## amorphous InGaZnO_x (In/Ga/Zn molar ratio 1/1/4), O atom (bonded to 2 In and 1 Zn; 3.78 Å from the defect) at interstitial H (charge +1; as a hydroxyl; nearest metals Zn at 2.3 Å, Zn at 2.4 Å, Zn at 2.5 Å, Zn at 2.6 Å and In at 2.7 Å)
r2SCAN meta-GGA results
remark: not checked against measurements; a learned potential made the glass; without the cell's charged background, about 0.2 eV higher per unit of positive charge; with the core hole its sign may differ
initial-state O 1s core-level shift (CLS) from the mean O binding energy in the defect-free film: 0.03 eV
initial-state oxygen 1s core-electron binding energy minus that of the same atom without the defect: 0.19 eV

## a-InGaZnO₄ at a low density of 5.24 g/cm³, O atom (bonded to 2 In and 1 Zn; 2.91 Å from the defect) at interstitial H (charge +1; as a hydroxyl; nearest metals Zn at 2.4 Å, Zn at 2.4 Å, In at 2.7 Å, In at 2.7 Å and In at 2.7 Å)
r2SCAN meta-GGA results
remark: not checked against measurements; a learned potential made the glass; without the cell's charged background, about 0.2 eV higher per unit of positive charge; with the core hole its sign may differ
initial-state O 1s core-level shift (CLS) from the mean O binding energy in the defect-free film: -0.61 eV
initial-state oxygen 1s core-electron binding energy minus that of the same atom without the defect: 0.23 eV

## amorphous InGaZnO_x (In/Ga/Zn molar ratio 4/2/3), O atom (bonded to 1 In, 1 Ga and 1 Zn; 2.35 Å from the defect) at interstitial H (charge -1; as a hydroxyl; nearest metals Zn at 2.5 Å, In at 2.7 Å, In at 2.7 Å, In at 2.9 Å and Ga at 3.1 Å)
r2SCAN meta-GGA results
remark: not checked against measurements; a learned potential made the glass; it may ionize in a larger cell; metals trap two of the electrons, and in HSE06 such forms are almost never as stable as charge +1; without the cell's charged background, about 0.2 eV higher per unit of positive charge; with the core hole its sign may differ
initial-state O 1s core-level shift (CLS) from the mean O binding energy in the defect-free film: 0.05 eV
initial-state oxygen 1s core-electron binding energy minus that of the same atom without the defect: 0.26 eV

## amorphous indium-zinc oxide (2:1 In:Zn), O atom (bonded to 2 In and 1 Zn; to 3 In and 1 Zn without the defect; 3.06 Å from the defect) at interstitial H (charge -1; as a hydroxyl; nearest metals Zn at 2.5 Å, Zn at 2.6 Å, In at 2.6 Å, In at 2.6 Å and In at 2.8 Å)
r2SCAN meta-GGA results
remark: not checked against measurements; a learned potential made the glass; it may ionize in a larger cell; metals trap two of the electrons, and in HSE06 such forms are almost never as stable as charge +1; includes a lasting rearrangement of the glass; without the cell's charged background, about 0.2 eV higher per unit of positive charge; with the core hole its sign may differ
initial-state O 1s core-level shift (CLS) from the mean O binding energy in the defect-free film: -0.03 eV
initial-state oxygen 1s core-electron binding energy minus that of the same atom without the defect: -0.75 eV